According to r2SCAN, MgRuB2 (Pnma, no. 62) has an energy of formation of -0.23 eV per atom.
According to r2SCAN, Co2MoAl (Fm-3m, no. 225) has an energy of formation of -0.23 eV per atom.
According to r2SCAN+rVV10, Sr4ThO4N (I4/mmm, no. 139) has an energy of formation of -2.74 eV per atom.
According to r2SCAN+rVV10, 4H-ZnSe has an energy of formation of -0.83 eV per atom. In experiments on ZnSe (F-43m), the formation enthalpy is -163 kJ/mol (298 K).
According to r2SCAN+rVV10, Sb2TeSe2 (R-3m) has an energy of formation of -0.19 eV per atom.
According to r2SCAN, ordered Rb0.25K0.75Sc9Zr4O2 (P-6m2, no. 187) has an energy of formation of -0.71 eV per atom.
According to r2SCAN+rVV10, YSbI6 (R3, no. 146) has an energy of formation of -0.99 eV per atom.
According to r2SCAN, BaAuSb (P63/mmc, no. 194) has an energy of formation of -1.08 eV per atom.